{"formula": "WPt2Cu", "sg": "Pmmm", "xc": "HSE06", "lowest optical phonon at the zone centre (negative if imaginary) [cm⁻¹]": 99.62}
{"formula": "A15 Mo3Sn", "xc": "CHGNet 0.3.0 (machine-learned potential)", "lowest optical phonon at the zone centre (negative if imaginary) [cm⁻¹]": 74.77}
{"formula": "CaNi4GeP2", "sg": "P4/mmm", "xc": "HSE06", "lowest optical phonon at the zone centre (negative if imaginary) [cm⁻¹]": 114.3}
{"formula": "ZrTi2GeO8", "sg": "I-4", "xc": "r²SCAN", "lowest optical phonon at the zone centre (negative if imaginary) [cm⁻¹]": 138.6}
{"formula": "KHBr2", "sg": "R-3m", "xc": "vdW-DF2", "remark": "doubtful: it relaxed to a cell whose proportions differ from the given one's by over 8%", "lowest optical phonon at the zone centre (negative if imaginary) [cm⁻¹]": 57.37}
{"formula": "K2TlTaSe4", "sg": "I-42m", "case": "-1.2% biaxial strain in the (001) plane", "xc": "GGA-PBEsol", "lowest optical phonon at the zone centre (negative if imaginary) [cm⁻¹]": 40.30, "mean electronic relative permittivity": 5.808, "long-wavelength refractive index (mean over directions)": 2.410, "birefringence (extraordinary less ordinary index)": 0.425}
{"formula": "Pd3Cu5", "sg": "Cmmm", "case": "+2.4% uniaxial strain along [001]", "xc": "GGA-PBEsol", "lowest optical phonon at the zone centre (negative if imaginary) [cm⁻¹]": 66.68}
{"formula": "α-tantalum hemicarbide", "xc": "MACE-MPA-0 (machine-learned potential)", "lowest optical phonon at the zone centre (negative if imaginary) [cm⁻¹]": 114.0}